PBEsol on r2SCAN geometries predicts that Cr diffusing by the vacancy mechanism in molybdenum mononitride in Pnma, No. 62 (on the Mo site, paired with a V_Mo, axes b < c < a) has a Cr magnetic moment at the saddle point of 0.3 Bohr magnetons.

optB86b-vdW on r2SCAN geometries gives Cr diffusing interstitially in pentatitanium trisilicide in P6₃/mcm, No. 193 a local magnetic moment on Cr in the most stable configuration of 1.17 Bohr magnetons.